First-principles data

Formula	Space group	Case	Theory	Remark	log10 of the equilibrium association constant K = [XY]/([X][Y]) in dilute solution at 100 °C (pair and free-solute concentrations per host atom)	log10 of the equilibrium association constant K = [XY]/([X][Y]) in dilute solution at 400 °C (pair and free-solute concentrations per host atom)
hexagonal Ru (ruthenium)	P6_3/mmc	Ti-P complex formed by replacing two Ru atoms with one Ti and one P, 96-site supercell	DFT-r2SCAN	not checked against measurements; the interaction reaches far, so further shells and periodic images may matter; only an order of magnitude, with no vibrational entropy	3.8	2.5
Mo	Im-3m	Ru-F pair (Ru on Mo's site and F off-centre on a vacant Mo site), 108-site supercell	RPBE on rescaled r2SCAN geometries	not checked against measurements; may include binding to the vacancy beside F; only an order of magnitude, with no vibrational entropy	5.8	3.6
cubic Cu (copper)	Fm-3m	interstitial O paired with Mn substituting for Cu, 108-site supercell	DFT-r2SCAN	not checked against measurements; only an order of magnitude, with no vibrational entropy	7.2	4.4
Ir	Fm-3m	C-F pair (interstitial C and F off-centre on a vacant Ir site), 108-site supercell	PBEsol on rescaled r2SCAN geometries	not checked against measurements; may include binding to the vacancy beside F; the interaction reaches far, so further shells and periodic images may matter; only an order of magnitude, with no vibrational entropy	19.8	10.9
cubic Co (cobalt)	Fm-3m	interstitial O paired with Ti substituting for Co, 108-site supercell	RPBE on rescaled r2SCAN geometries	not checked against measurements; only an order of magnitude, with no vibrational entropy	11.8	6.9
orthorhombic NiSi (nickel monosilicide)	Pnma	C–C complex, with each C sitting off-centre in its own Ni vacancy,, MnP type structure, 96-site supercell	PBEsol on rescaled r2SCAN geometries	not checked against measurements; may include binding to the vacancy beside C; the two sharing one site, which wasn't tried, may be lower; the interaction reaches far, so further shells and periodic images may matter; only an order of magnitude, with no vibrational entropy	18.5	10.4